DFT results

SnNb5TiTe [Fmmm] by r2SCAN+rVV10 → E_f -0.3 eV/atom
TaTiLuO6 [Pnc2] by Meep, on r2SCAN with the gap of HSE06 → wire-grid polarizer extinction ratio at 193 nm 39.1 dB, TM transmittance of the wire-grid polarizer at 193 nm 19 %
Mg3Te2I2 [P-3m1] by r2SCAN+rVV10 with independent particles and HSE06's gap, at long wavelengths → static birefringence Δn (IPA) 0.035, zero-frequency IPA refractive index n(0) 2.43
CuCd2AlSe4 [I-42m] by r2SCAN+rVV10 → E_f -0.7 eV/atom